Crystal & Space group & System & Theory & Remark & Surface energy γ [J/m²] \\
\hline
Co2Ir & Cm & (101) surface plane & r2SCAN+rVV10 & - & 2.70 \\
Ca3SiO5 & P63mc & (10-11) surface & DFT (r2SCAN) & may be polar & 1.22 \\
Ti5VC3 & C2/m & (13-3) surface plane & DFT (r2SCAN) & - & 2.12 \\
Ta5As4 & I4/m & (210) surface plane & DFT (r2SCAN) & - & 1.35 \\
Ca2Zn7 & R-3m & (10-14) surface plane & DFT (r2SCAN) & - & 1.01 \\
Ta2Ir3B5 & Imm2 & (010) surface plane & DFT (r2SCAN) & - & 2.85 \\
V4AlC3 MAX phase & P63/mmc & (0001) surface plane & DFT (r2SCAN) & - & 2.43 \\
phi-AgIn2 & I4/mcm & (321) surface plane & DFT (r2SCAN) & perhaps lowered by a distortion & 0.57 \\
Ta11RuSi24 & C2 & (20-1) surface & DFT (r2SCAN) & - & 2.13 \\
ZrVFe & Amm2 & (010) surface plane & DFT (r2SCAN) & - & 2.30 \\
Sr3Zr4V(AsO4)8 & C2 & (20-1) surface plane & DFT (r2SCAN) & - & 0.66 \\
Re4As6Se3 & R3m & (02-21) surface plane & r2SCAN+rVV10 & - & 1.27 \\